First-principles data

LAK with a full core hole on r2SCAN geometries predicts that an O atom (neighbours Ga at 1.90 Å (which has 4 O), Ga at 1.94 Å (5 O), Zn at 1.99 Å (4 O), In at 2.24 Å (6 O)) in a-InGaZnO4 at a low density of 5.53 g/cm³ (defect-free, quenched sample 1, 1 eV broadening, energy scale calibrated to ZnO's measured peak) (remark: such values missed their lab check; a learned potential made the glass) has an onset of the O K-edge absorption (where the cross-section reaches 0.25 Mb) of 532.59 eV, a centroid of the O K-edge absorption (over 528 to 548 eV) of 538.83 eV and a peak energy of the O K-edge absorption (the only peak) of 537.4 eV.